Computed values

formula, case, functional, remark, result
"NH2/OH/NH-terminated amorphous Si2N2O (1.7, 3.4 and 3.4 groups/nm², respectively)", "reaction O-H* + HfCl4 → O-HfCl3* + HCl, 1.18 nm² cell", ωB97M-V//r2SCAN+rVV10, r2SCAN+rVV10 missed its lab check on barriers; includes a surface proton's move; its edge-sharing tetrahedra may be unusually reactive; one patch of a glass that a learned potential made; the saddle may be that of another motion; the slab has a lower form, activation energy from the adsorbed state 1.02 eV
clean Si(001)-2×1, "reaction AsH3(g) → AsH2* + H* (dissociative adsorption; AsH2 goes to the Si atom and H to the Ge atom) at the two atoms of one dimer (bare Si and bare Ge), 2.36 nm² cell", HSE06-D3(BJ)//r2SCAN+rVV10, r2SCAN+rVV10 missed its lab check on barriers, activation barrier relative to the adsorbed state 0.82 eV; apparent barrier referenced to separated reactants -0.43 eV; reverse barrier 1.75 eV
hydrogen-passivated silicon (110) surface outside the reaction site, "reaction Si3H8(g) → Si2H5* + SiH3* (dissociative adsorption) at two top atoms that surface each other across a trough (bare Si and bare Si), 1.25 nm² cell", r2SCAN+rVV10, this method missed its lab check on barriers, activation barrier relative to the adsorbed state 0.43 eV; apparent barrier referenced to separated reactants 0.08 eV; reverse barrier 2.59 eV; max(E_j − E_i) over all states i and later states j of the reaction path 0.43 eV
α-cristobalite SiO2(101) with 4.9 single Si-OH groups per nm², "reaction O-TaCl4* + BH3 → O-TaHCl3* + BH2Cl (ligand swap with a co-reactant; following O-H* + TaCl5 → O-TaCl4* + HCl; the grafted Ta is bonded to one O and one OH of the surface), 1.63 nm² cell", r2SCAN+rVV10, not checked against measurements; the saddle may be that of another motion, "activation barrier relative to the adsorbed state 1.15 eV; apparent barrier referenced to separated reactants 0.28 eV; E_a,rev (from adsorbed products) 0.41 eV; overall barrier height, largest energy difference between any state and a later, higher one, counting desorption 1.44 eV"